SevenNet-l3i5+D3(BJ) (machine-learned potential) gives ZrSi2O6 in C2 a ΔH$_{f}$ of -2.90 eV per atom.

MACE-MPA-0 (machine-learned potential) predicts that Sc2Ga2AlN5 in R3m has a cell volume per atom of 10.2 Å³ per atom.

LAK gives orthorhombic Hg3SSeTe in Imm2 a DOS within ~0.2 eV of E$_{F}$ of 0.384 states/eV per atom.

rigid-ion Morse (force field) gives SrSc$_{2}$TiO$_{6}$ in R32, rhombohedral a cell volume per atom of 12.8 Å³ per atom.

DFT-PBEsol predicts that LuHf$_{2}$Zr in Pmm2, orthorhombic has a cell volume per atom of 22.9 Å³ per atom.

DFT-r2SCAN predicts that ScAl3O6 in R3 (+1.2% uniaxial strain along [0001]) has an energy relative to the unstrained structure of 1.467 meV atom⁻¹ and a σ (uniaxial, tension positive) of 4.143 GPa.

DFT-PBE predicts that CsAlSiO4 in P63 (remark: doubtful) has a directionally averaged hole effective mass (harmonic mean) of 1.764 m₀.

PET-OMAD-S (machine-learned potential) predicts that In2Ga3YN6 in P3m1 (remark: without LO-TO splitting) has an ω$_{max}$(Γ) of 703 1/cm.